DFT results

At the r2SCAN level, an O atom (bonded to 2 In and 1 Zn; to 2 In and 2 Zn without the defect; 3.78 Å from the defect) at interstitial H (charge +1; as a hydroxyl; nearest metals Ga at 2.3 Å, Zn at 2.4 Å, Zn at 2.4 Å, Ga at 2.7 Å and Zn at 2.7 Å) in amorphous In-Ga-Zn oxide (In:Ga:Zn = 1:3:2) (remark: such values missed their lab check; a learned potential made the glass) shows a ¹⁷O NMR quadrupolar coupling parameter C_Q of 4.13 MHz and a quadrupole asymmetry parameter η of 0.43. According to LDA, polar orthorhombic (Pca21) HfO2 with Sr on 6.25% of the cation sites and compensating vacancies on 3.12% of the O sites ((001) film at +2% biaxial strain, one quasi-random Hf30Sr2O62 cell, uniform polarization reversal with oxygen crossing the cation planes, through Pbcm) (remark: the same calculation in r2SCAN+rVV10 missed its lab check; real films switch at far lower fields) has an Ec,int from the path's maximum slope, forward direction of 17.6 MV/cm and an intrinsic coercive field from the maximum slope of the switching path, backward of 17.6 MV/cm. At the harmonic transition-state theory on rev-vdW-DF2 level, the reaction MoCp2Cl2* → Mo(cyclo[CCHCHCHCH])CpCl2* + H* on Mo(110) precovered with 1.7 (Cp) per nm² (1.75 nm² cell) (remark: this method missed its lab check on clean surfaces' barriers; the barrier may be too low, as DFT didn't follow the whole path; any barrier to entering the layer is left out; may be too fast, as any rise to the separated fragments isn't counted) shows a decadic logarithm of the reactive sticking coefficient at 300 °C in the absence of blocking by the layer of 0.0. According to r2SCAN+rVV10, the reaction Si-H + H2 → Si-H + H2 of one molecule with one Si-H bond in amorphous SiCN:H with a hydrogen content of 21 at.% (simulation cell Si46N32C26H28) (at one 1.46 Å bond picked for a low product, with the attacked Si bonded to 1 H, 2 N and 1 C, and the leaving H to 1 Si, at the transition state) (remark: the glass is a bond-switching model; other bonds change too) has an imaginary vibrational frequency with the remaining glass atoms frozen of 857 1/cm, a Si···H separation of the attacked centre and the leaving atom of 1.93 angstrom, an internuclear distance r between the target silicon and the molecule's hydrogen atom that attacks it of 1.66 angstrom, a H(attacking)–H(transferred) distance of 0.92 angstrom and a r(H···H) between the transferring and leaving atoms of 1.20 angstrom. At the optB88-vdW//rev-vdW-DF2 level, Al(N(CH3)2)2(EtCp)_ads → Al(N(CH3)2)(EtCp)_ads + N(CH3)2_ads on the Al/Ru-terminated RuAl (110) surface (remark: this method puts whole depositions too far uphill; an adsorbate's ring lies on the surface, and has nearly left its metal) shows a ΔE_rxn (species adsorbed separately) of 0.60 eV. According to r2SCAN molecular dynamics, the recoil ejection of GaCl3 from the surface of pristine GaAs(110) after an uptake of 8.9 Cl atoms nm⁻² (COM kick to GaCl3 along the outward normal, 1 Ga-Cl bond to slab, group's Ga at depth 1.78 Å from topmost atom, A_cell = 1.35 nm², T = 0 K) (remark: not checked against measurements) has an estimated final outward KE of escaped GaCl3 following a recoil of 0.6829 eV of 0.01 eV, an estimated final outward KE of escaped GaCl3 following a recoil of 0.9486 eV of 0.27 eV and an estimated final outward KE of escaped GaCl3 following a recoil of 1.581 eV of 0.88 eV. At the r2SCAN+rVV10 level, the band of the bend of CH bonded to two C (mixed with the rock of CH3 bonded to O; the 2nd highest in wavenumber of 8 such; 2 modes per cell) at the reacting site after the step O-H* + SiPh(OMe)3 → O-SiPh(OMe)2* + MeOH on Q³ α-cristobalite SiO2(101) surface (4.9 SiOH nm⁻²) (A_cell = 1.6 nm²) (remark: the product may have lower forms) shows a contribution of the assigned motion to the band of 66 %. According to r2SCAN, Sb_Ga in beta-Ga2O3 [C2/m] (on Ga bonded to 6 O at 2.00 Å on average, magnetization 1 μB per cell at charge +1 and 0 μB per cell at charge 0) (remark: one charge is never the lowest (negative U); such values missed their lab check) has a reorganization energy in charge state +1, from the optimized geometry of charge state 0 of 1.09 eV, a S (q = +1, from the q = 0 geometry) of 27, an energy of the effective phonon mode at charge +1, 1D configuration coordinate for the +1/0 transition of 34 meV and an energy of the effective phonon mode at charge 0, 1D configuration coordinate for the +1/0 transition of 39 meV. At the LAK on r2SCAN geometries level, an O atom (bonded to 1 In, 1 Ga and 2 Zn; 2.77 Å from the defect) at an O vacancy holding two H (charge 0; as two H on metals; the missing O was bonded to 1 Ga and 2 Zn; nearest metals Ga at 1.9 Å, Zn at 1.9 Å, Zn at 2.1 Å, Zn at 3.1 Å and Ga at 3.3 Å) in amorphous In-Ga-Zn oxide (In:Ga:Zn = 1:1:2) (remark: such values missed their lab check; a learned potential made the glass) shows a ¹⁷O NMR quadrupolar coupling parameter C_Q of -2.56 MHz. According to ωB97M-V/SMD//B3LYP-D4, the Ge-Ge bond of the germanium cluster model GeH(OH)2-GeH3 undergoing oxidation by H2O2 plus HF in aqueous solution (alternative pathway (not the lowest found), stepwise oxidation, +3 explicit H2O, 1 M etchant preassociated) (remark: this method missed its lab check; ωB97M-V's barriers for Ge and SiGe are far above those from measured etch rates) has an effective activation Gibbs energy at 25 °C (maximum rise above the lowest preceding minimum, reactants included) of 127.0 kJ mol⁻¹. According to r2SCAN on HSE06 geometries, Mo on Si's site in 4H-SiC [P63mc] (4H polytype, charge +1, spin 1/2, on the quasi-cubic site of Si, about Cs symmetry, nucleus: C with 4 Si at 1.88 to 1.89 Å, 4.84 Å from the atom with the most spin, mean of 2 alike) has a spin density integrated over the atom's Voronoi cell of 0.004 electrons. According to DD-PBE0 on HSE06 geometries, Mn_Ge in diamond-cubic Ge [Fd-3m] (at the measured lattice, charge -2, spin 5/2, about Td symmetry, nucleus: Mn with 4 Ge at 2.45 to 2.46 Å, part of the defect and with the most spin) has a spin density integrated over the atom's Voronoi cell of 4.333 electrons.